DFT results

WCo4NiSi9 (space group R3m), -1.2% uniaxial strain along [1-100] by r2SCAN+rVV10 -> density of states within about 0.4 eV of the Fermi level 0.308 states/eV per atom
KAsS3 (space group Immm) by rSCAN (remark: doubtful: it includes the strain energy of another functional's geometry) -> formation energy -0.56 eV/atom
Ba3SSe2 (space group Immm) by hybrid DFT (HSE06) (remark: doubtful) -> mean electron effective mass 0.42 m_e
C6H14N4O4Te2 (space group P-1) by HSE06+D3(BJ) (remark: doubtful) -> hole mass (harmonic mean over directions) 1.440 m_e